substitutional tin on an nickel site in a-Ni₅₅W₄₅, averaged over the different sites by PBEsol on r2SCAN geometries (remark: the same calculation in r2SCAN missed its lab check; a learned potential made the glass; some hops end in hardly any well; only 1 site gave a value; sites were chosen for an easy hop of the host's atom) → activation energy of the vacancy hop relative to Ni's own (barrier difference less binding) -0.08 eV
Sb on Ni's site in amorphous Ni50Zr50, mean over sites by r2SCAN (remark: this method missed its lab check; a learned potential made the glass; only 1 site gave a value; sites were chosen for an easy hop of the host's atom) → activation energy of the vacancy hop relative to Ni's own (barrier difference less binding) -0.03 eV